First-principles data

yttrium scandium indium nitride YScInN<sub>3</sub> in Imm2, no. 44, (010) facet, 7.1 Å slab
functional: GGA-PBEsol
electron affinity: 2.66 eV